PtSbSe (P213, #198); PET-OMAD-S (machine-learned potential); bulk modulus: 102 GPa
Cu2Hf5Pt2Zr3 (Cm, #8), at 1.5 GPa; PET-MAD-S 1.6 (machine-learned potential); volume: 19.0 Å³/atom
NbRuCo2 (I4/mmm); SevenNet-0 (machine-learned potential) (remark: doubtful: it relaxed to a cell whose proportions differ from the given one's by over 8%); lowest optical phonon at the zone centre (negative if imaginary): 100.0 cm⁻¹
ordered ZrTe0.5Se0.5 (P-6m2, #187); GGA-PBEsol; volume: 21.1 Å³/atom
GeNiO2 (P1, #1), at 4 GPa; HSE; computed band gap: 0.73 eV
LaO2ScSe (Cmcm, #63), +3.6% uniaxial deformation along [100], cell otherwise fixed; AM05; computed band gap: 1.97 eV
CdHgS3SeZn2 (Cm, #8); HSE; mean electron effective mass: 0.14 m_e
AlCl7Se (P1, #1); r2SCAN+rVV10 (remark: doubtful: it includes the strain energy of another functional's geometry); formation energy: -1.11 eV/atom